Calculations on CsN4RbV2 (F-43m) with r2SCAN meta-GGA (remark: doubtful: the cell and its end members may not have kept one structure) yield an alloy formation enthalpy from the I-42d parent compounds RbVN2 and CsVN2 of 0.005 meV atom⁻¹.